Calculated properties

Crystal & Symmetry & Case & Theory & Remark & Result \\
\hline
Bi2 I1 In1 S4 & C2/m & -1.5% (001) biaxial strain & PBEsol & - & conduction-band effective mass 0.35 m₀ \\
Al$_{3}$NiRu intermetallic & P3m1 & - & LDA & - & formation energy per atom -0.5 eV/atom \\
Cr1 O6 Sb1 Sr2 & C2/m & uud state & PBEsol & - & calculated E$_{gap}$ 0.5 eV \\
Mg$_{2}$NiCd intermetallic & Fm-3m & - & PBEsol & without LO-TO splitting & highest Γ-point phonon frequency 264 cm^-1 \\
La$_{6}$In$_{2}$AlGe (lanthanum indium aluminum germanide) & F222 & - & r2SCAN+SOC & - & electronic density of states near the Fermi level (within about 0.2 eV) 0.701 states/eV per atom \\
W$_{3}$Mo$_{3}$Ni$_{2}$ intermetallic & P4mm & strained +1.5% in shear between [001] and [110] & HSE12+SOC & - & calculated E$_{gap}$ 0.0 eV \\
Ti$_{5}$CrMn$_{6}$ intermetallic & Immm & P = 10 GPa & r²SCAN & - & electronic density of states near the Fermi level (within about 0.4 eV) 0.877 states/eV per atom \\
Cl1 Cr2 I1 Se2 & Pmm2 & +3% biaxial strain in (001), no Poisson relaxation & rev-vdW-DF2 & - & highest spin magnetic moment among all atomic sites 3.033 Bohr magnetons; E(ε) − E(0) 15.92 meV per atom; average in-plane stress (tensile positive) 3.393 GPa \\